When Sn on Bi's site in Bi2O2(SO4) (space group C2/c) is calculated with r2SCAN, against HSE06's band edges, the donor level below the CBM is 1.72 eV, the energy of the defect's acceptor level (E$_{VBM}$ = 0) is 2.32 eV and the energy separation between the deepest defect level and the nearest band edge is 1.72 eV.